Simulation summary

Q: What does PBEsol ΔSCF on r2SCAN+rVV10 geometries give for a C atom (in C2H6N; bonded to 3 H and N; one of 2 alike) of reacted SiMe3(NMe2) (split into C3H9Si (on O) and C3H9N (with CH3 from the slab, with no bond to the surface)) on (101) surface of α-cristobalite SiO$_2$ with OCH$_3$ at a coverage of 4.9 nm⁻² (θ = 0.61 nm⁻²) (remark: its lab check passed, but had no case like this; other products may be lower)?
A: The binding energy E$_b$ of the carbon 1s level with respect to the vacuum level of the surface without adsorbates (calibrated to one measured line) is 290.11 eV.